Simulation summary

monoclinic HfO2 (P21/c), F on O's site next to Sc on Hf's site, charge -1, spin 1/2, on the O site with 3 Hf at a mean 2.08 Å, about C1 symmetry, nucleus: Hf with 7 O at 2.07 to 2.24 Å, 3.22 Å from the atom with the most spin | HSE06 | net spin on the atom (in its Voronoi cell): 0.159 electrons | net s spin on the atom (in its PAW sphere): 0.001 electrons | net p spin on the atom (in its PAW sphere): 0.002 electrons | net d spin on the atom (in its PAW sphere): 0.132 electrons
4H-SiC, pair made of chlorine replacing carbon and fluorine in an interstitial position, 4H polytype, charge -1, spin 1/2, on the hexagonal site of C, about C1 symmetry, nucleus: F with 1 Si at 1.77 Å, part of the defect, 2.84 Å from the atom with the most spin | HSE06 | net spin on the atom (in its Voronoi cell): 0.004 electrons